Calculated properties

formula	symmetry	case	method	remark	result
CdZn4Se4S	Imm2	-	r2SCAN meta-GGA	-	frequency of the strongest IR mode 201 1/cm; maximum IR mode intensity 375 km/mol; sum of IR intensities 1987 km/mol; ω_LO,max 326 1/cm
TaTeO5	P1	-	r2SCAN meta-GGA	signs depend on the cell's orientation	piezoelectric modulus e21 -0.01 C/m²; piezoelectric modulus e22 -1.22 C/m²; piezoelectric modulus e23 -1.08 C/m²; piezoelectric modulus e24 0.53 C/m²; piezoelectric modulus e25 -0.47 C/m²; piezoelectric modulus e26 0.38 C/m²
CsNaGeF6	#57	-	r2SCAN meta-GGA	-	main Raman peak position 622 1/cm; area fraction of the most intense Raman line in per cent 51; scattering efficiency of the strongest Raman line 23 ×10⁻⁹ per cm per sr; combined scattering efficiency of all Raman-active modes 45 ×10⁻⁹ per cm per sr; directionally averaged high-frequency permittivity 2.00
Na3RhCl6	#163	at 300 K	r2SCAN meta-GGA	-	a-axis κ_ph within one 100 nm crystallite 0.74 W/mK; κ_L along b in a single 100 nm grain 0.74 W/mK; κ_L along c in a single 100 nm grain 0.90 W/mK
Mg3WN4	#31	at 600 K	r2SCAN meta-GGA	-	lattice thermal conductivity κ_L in the a direction 17 W/mK; b-direction phonon thermal conductivity k_ph 14 W/mK; κ_lat (c axis) 19 W/mK
Ag6Te2Se	#12	p-type transport	r2SCAN + spin-orbit coupling	The undoped crystal's own electrons and holes change the coefficient by 10 μV/K or more up to 10¹⁹ per cm³ at 300 K, up to 10²⁰ at 600 K and up to 10²⁰ at 900 K, and the second set's often at heavier doping and lower temperature too. Those values, of which some even have their sign reversed, hang on the gap, and on giving electrons and holes the same relaxation time. r2SCAN usually makes a gap too narrow. HSE06 gives these bands a gap of 0.07 eV	max. power factor/τ (Seebeck magnitude ≥ 100 μV/K, T = 600 K) 16 ×10¹⁰ W/(m K² s)
Sr6YGa(BO3)6	#148	at 600 K	r2SCAN meta-GGA	-	phonon frequency below which 50% of the heat is carried 55 1/cm; phonon frequency below which 90% of the heat is carried 151 1/cm
KBa4Sb3O	#140	electrons in the conduction band	HSE06 + spin-orbit coupling	-	Seebeck coefficient at 300 K and a carrier concentration of 1e+18 cm⁻³ -700 uV/K; Seebeck coefficient at 300 K and a carrier concentration of 1e+19 cm⁻³ -501 uV/K; Seebeck coefficient at 300 K and a carrier concentration of 1e+20 cm⁻³ -303 uV/K; Seebeck coefficient at 300 K and a carrier concentration of 1e+21 cm⁻³ -98 uV/K